DFT results

PBEsol predicts that Ag5PS4I2 (space group Amm2) has a ΔEf of -0.2 eV per atom. PBE predicts that hexagonal germanium selenide (space group P6₃mc, hexagonal) (remark: doubtful: it includes the strain energy of another functional's geometry) has a ΔEf of -0.1 eV per atom. In the lab, GeSe (Pnma) shows a formation enthalpy of -50.3 kJ/mol (298.15 K). MACE-MPA-0 (machine-learned potential) predicts that hexagonal magnesium silicon nitride (space group P6̄m2, hexagonal) has a ΔEf of -0.5 eV per atom. r²SCAN gives tetragonal SnTiCa₂O₆ (space group P4/mmm, tetragonal) (remark: doubtful: it includes the strain energy of another functional's geometry) a ΔEf of -2.9 eV per atom.